A N atom occupying an O lattice site (site 1 of 2) in KSrNb$_2$O$_6$ (Cmmm, orthorhombic) (1 in 18) was studied in DFT-PBEsol, where its substitution energy E$_{sub}$ equals 3.14 eV.

BiSbSSe$_2$ (Pm, monoclinic) was studied in r2SCAN+D3(BJ)+SOC, where its E$_{mix}$ (ref. Sb$_2$SSe$_2$ and Bi$_2$SSe$_2$, both R3m) equals -0.718 meV atom⁻¹.

Within HLE17, a (1 0 0)-oriented surface of YScTe (P4/nmm, tetragonal) (6.3 Å film) is found to have a theoretical band-gap energy of 0.00 eV.

A neutral Br vacancy in Y2O2BrI (P4mm) (48-atom cell) was studied in r2SCAN+D3(BJ), where its mean radial displacement of the defect's first coordination shell (positive outward) equals -0.001 Å and its largest displacement of a host atom equals 0.036 Å.